DFT results

Calculations on VTl$_{2}$LiF$_{6}$ [C2/c] with PBE+U yield a net moment of 0.0 μB/atom.

Calculations on CaSc2FeO6 [R-3] with MACE-MPA-0 (machine-learned potential) yield an elastic constant C44 of 26.80 GPa.

Calculations on LuCs$_{3}$Cl$_{3}$Br$_{3}$ [R3m] (at 0.5 GPa) with GGA-PBEsol yield a mean electron mass of 0.41 m_e.

With GGA-PBEsol, we obtain for a sheet of WMoS3Se (-1.6% uniaxial strain in its plane, at right angles to a shortest lattice vector) a mean electron mass of 0.74 m_e.